Computed values

Crystal  Case  Method  Remark  Solute segregation energy with respect to the most stable solute site in bulk Ir (negative for attraction) [eV]
fcc Ir asymmetric Σ75 grain boundary (3 -4 0)/(2 -11 10) (52.2°) with interstitial C  site no. 19 of 160 in order of increasing energy from a machine-learning potential, 0.9 solutes per nm²  r²SCAN  not checked against measurements  -1.45